First-principles data

crystal; space group; case; theory; remark; change of the net moment by a vacancy [μB]
CaGeO3 perovskite; Pnma, no. 62; neutral oxygen monovacancy (VO); r2SCAN; -; 0.00
V2MnK2O7; P-42_1m, no. 113; neutral vanadium monovacancy (v_V); r2SCAN+U; -; 1
rhombohedral Sb2Te3; R-3m; neutral Te vacancy; r2SCAN+rVV10; -; 0.00
Sb3Te; Cmcm, no. 63; neutral tellurium monovacancy (VTe); r2SCAN+rVV10; -; 0.00
Ga3PdCa2; Cm, no. 8; neutral palladium monovacancy (VPd); r2SCAN; -; 0.00
V3Ga2N; P4132; neutral N vacancy; r2SCAN; -; 0.00
Cd4MgTe5; I-4, no. 82; neutral tellurium monovacancy (VTe); r2SCAN+rVV10; -; 0.00
TiVO3; R-3; neutral O vacancy; r2SCAN; -; 0.00
Sr2AsBr; R-3m, no. 166; neutral bromine monovacancy (VBr); r2SCAN; -; 1
Ru7Th4Sb6; Im-3m, no. 229; neutral ruthenium monovacancy (VRu); r2SCAN+rVV10; -; 0.00
NbSiO4; I4_1/a, no. 88; neutral silicon monovacancy (VSi); r2SCAN; -; 4
BiLiSi2O6; C2/c, no. 15; neutral silicon monovacancy (VSi); r2SCAN; -; 2
chalcopyrite InCuTe2; -; neutral tellurium monovacancy (VTe); HSE06; -; 0.00
TaAlO4; Cmmm, no. 65; neutral oxygen monovacancy (VO); r2SCAN; -; 0.85
NdLiGeO4; Pbcn, no. 60; neutral oxygen monovacancy (VO); HSE06; 4f moments left out; 0.00
Hg2AgBSe4; I-4, no. 82; neutral selenium monovacancy (VSe); r2SCAN; -; 0.00